Calculated properties

At the r2SCAN level, V₂OF₅ (space group C2) (-3.6% biaxial strain in the (001) plane, other dimensions held) shows a magnetic moment of 0.38 μB per atom.